DFT results

* α-cristobalite SiO₂(101) with single silanols (one OH per surface Si) at 4.9 per nm², reaction O-AlH2(NEtMe2)* + O3 → O-AlH(NEtMe2)(OOOH)* (oxidant's insertion; following O-H* + AlH3(NEtMe2) → O-AlH2(NEtMe2)* + H2; the grafted Al is bonded to one O of the surface), 1.63 nm² supercell: HSE06-D3(BJ)//r2SCAN+rVV10 (remark: not checked against measurements) adsorption energy before reaction, E(adsorbed) − E(separated) -0.26 eV, reaction energy from separated reactants to product -4.16 eV, energy of reaction from isolated reactants to product, at the best site identified -4.34 eV